According to optB88-vdW//rev-vdW-DF2, Zr(cyclo[CCHCHCHCH])(CH3)2Cp adsorbed on Al-terminated D023-ZrAl3(110) (remark: the same calculation in rev-vdW-DF2 missed its lab check) has a formation energy (reference species: Zr(s), CH4(g), H2(g)) of 9.75 eV.